First-principles data

At the r2SCAN+U level, CaMnSiO4(OH) [P212121] shows a bulk modulus B of 115 GPa. According to DFT (r2SCAN), Mn4Pd5Ag [Pmmm] has a bulk modulus B of 141 GPa. According to DFT (r2SCAN), YCuSe2 [P2/m] has a bulk modulus B of 60 GPa. According to r2SCAN+rVV10, K3CuP2S7 [P2_1/c] has a bulk modulus B of 22 GPa. According to r2SCAN+rVV10, zirconium tetrachloride (ZrCl4) [P2/c] has a bulk modulus B of 13 GPa. At the DFT (r2SCAN) level, SrAu2Sn2 [P2_1/m] shows a bulk modulus B of 69 GPa. According to DFT (r2SCAN), ScZrN [P-6m2] has a bulk modulus B of 125 GPa. According to DFT (r2SCAN), Ho2Ni2Sn [P4/mbm] has a bulk modulus B of 96 GPa. At the DFT (r2SCAN) level, HfZrTiPd4As4 [Pm] shows a bulk modulus B of 136 GPa. According to DFT (r2SCAN), Sc5ZrCu4 [P4/mmm] has a bulk modulus B of 87 GPa. According to DFT (r2SCAN), RhTiRuSe4 [Cm] has a bulk modulus B of 102 GPa. At the DFT (r2SCAN) level, Sc4Zn3Sn [R-3m] shows a bulk modulus B of 80 GPa.